[DFT (LDA)] Ni7Mn [#225], -0.75% biaxial strain in the (001) plane: electronic density of states near the Fermi level (within about 0.2 eV) = 1.444 states/eV per atom, spin polarisation near the Fermi level = -45.52 %, maximum spin magnetic moment on a single atom = 3.016 Bohr magnetons
[DFT-r2SCAN] Cu5Nb [#216], on the lattice of ZrCu5 (remark: doubtful): electron-phonon interaction constant lambda = 0.336, mean free path of electrons at 300 K = 3.542 nm
[DFT-r2SCAN] NiZr2Ge [#11]: electronic density of states near the Fermi level (within about 0.2 eV) = 0.832 states/eV per atom
[DFT-PBEsol] ordered In0.5Al0.5N [#166], +0.8% biaxial strain in the (11-20) plane: volume = 10.5 Å³ per atom
[DFT (LDA)] FeMn2V3 [#123]: total magnetic moment per atom = 0.06 Bohr magnetons per atom
[rMS-RPBEl] AlIn3N3Sb [#156]: volume = 18.7 Å³ per atom
[DFT-r2SCAN] palladium diantimonide [#58], +2.4% uniaxial strain along [010]: electronic density of states near the Fermi level (within about 0.2 eV) = 0.380 states/eV per atom, strain energy E_s = 5.944 meV per atom, uniaxial tensile stress (negative in compression) = 3.252 GPa
[DFT-PBEsol] rock-salt ScSe [Fm-3m], +2% biaxial strain in the (001) plane: lowest optical-branch frequency at the BZ center (negative for an imaginary mode) = 214.7 cm-1
[PET-MAD-S 1.6 (machine-learned potential)] Ag2B [#71]: ΔE_f = 0.84 eV/atom
[r2SCAN+rVV10] Ge2As2Te5 [P-3m1], -2.4% biaxial strain in the (10-10) plane, other dimensions held: lowest optical-branch frequency at the BZ center (negative for an imaginary mode) = -73.56 cm-1
[r2SCAN+D3(BJ)] Bi3S3O2 [#139], +3% uniaxial strain along [100]: strain energy E_s = 5.708 meV per atom, uniaxial tensile stress (negative in compression) = 2.978 GPa
[DFT-PBEsol] AuTa [#67], at 5 GPa: electronic density of states near the Fermi level (within about 0.2 eV) = 0.688 states/eV per atom, avg. Fermi velocity v_F = 4.904 10⁵ m/s
[DFT-r2SCAN] LaCsTe2 [#160]: ΔE_f = -1.76 eV/atom
[HSEsol+SOC] Ir2Ag5 [C2/m]: volume = 16.0 Å³ per atom
[DFT-PBEsol] MgCd3Sn2O8 [R-3m]: calculated lowest direct bandgap = 0.432 eV
[DFT-PBEsol] PtRbO6Br [#149]: lowest optical-branch frequency at the BZ center (negative for an imaginary mode) = 66.06 cm-1